1. InSn2Br5 (I4/mcm), holes: HSE06 + spin-orbit coupling S at carrier concentration 1e+18 cm⁻³ and T = 600 K 712 uV/K, S at carrier concentration 1e+19 cm⁻³ and T = 600 K 514 uV/K, S at carrier concentration 1e+20 cm⁻³ and T = 600 K 315 uV/K, S at carrier concentration 1e+21 cm⁻³ and T = 600 K 118 uV/K
2. Rb3Sc(OH)6 (R-3c), holes: r2SCAN + spin-orbit coupling (remark: The holes are so heavy that they may hop rather than move in bands, which the calculation assumes) S at carrier concentration 1e+18 cm⁻³ and T = 600 K 848 uV/K, S at carrier concentration 1e+19 cm⁻³ and T = 600 K 650 uV/K, S at carrier concentration 1e+20 cm⁻³ and T = 600 K 452 uV/K, S at carrier concentration 1e+21 cm⁻³ and T = 600 K 253 uV/K
3. Sr3Ga2P4 (C2/c), holes in the valence band: HSE06 + spin-orbit coupling S at carrier concentration 1e+18 cm⁻³ and T = 600 K 495 uV/K, S at carrier concentration 1e+19 cm⁻³ and T = 600 K 300 uV/K, S at carrier concentration 1e+20 cm⁻³ and T = 600 K 133 uV/K, S at carrier concentration 1e+21 cm⁻³ and T = 600 K 54 uV/K
4. CaScAlSiO6 (C2), holes in the valence band: HSE06 + spin-orbit coupling (remark: The holes are so heavy that they may hop rather than move in bands, which the calculation assumes) S at carrier concentration 1e+18 cm⁻³ and T = 600 K 794 uV/K, S at carrier concentration 1e+19 cm⁻³ and T = 600 K 595 uV/K, S at carrier concentration 1e+20 cm⁻³ and T = 600 K 396 uV/K, S at carrier concentration 1e+21 cm⁻³ and T = 600 K 195 uV/K
5. Ba5In4Te4S7 (Imm2), holes: r2SCAN + spin-orbit coupling S at carrier concentration 1e+18 cm⁻³ and T = 600 K 542 uV/K, S at carrier concentration 1e+19 cm⁻³ and T = 600 K 344 uV/K, S at carrier concentration 1e+20 cm⁻³ and T = 600 K 151 uV/K, S at carrier concentration 1e+21 cm⁻³ and T = 600 K 36 uV/K
6. KNa2BN2 (I4/mmm), free carriers (electrons): HSE06 + spin-orbit coupling S at carrier concentration 1e+18 cm⁻³ and T = 600 K -479 uV/K, S at carrier concentration 1e+19 cm⁻³ and T = 600 K -284 uV/K, S at carrier concentration 1e+20 cm⁻³ and T = 600 K -114 uV/K
7. Ca5ZnO6 (C2/m), free carriers (electrons): HSE06 + spin-orbit coupling S at carrier concentration 1e+18 cm⁻³ and T = 600 K -468 uV/K, S at carrier concentration 1e+19 cm⁻³ and T = 600 K -274 uV/K, S at carrier concentration 1e+20 cm⁻³ and T = 600 K -108 uV/K
8. ScF3 (Pm-3m), holes in the valence band: HSE06 + spin-orbit coupling S at carrier concentration 1e+18 cm⁻³ and T = 600 K 878 uV/K, S at carrier concentration 1e+19 cm⁻³ and T = 600 K 680 uV/K, S at carrier concentration 1e+20 cm⁻³ and T = 600 K 482 uV/K, S at carrier concentration 1e+21 cm⁻³ and T = 600 K 283 uV/K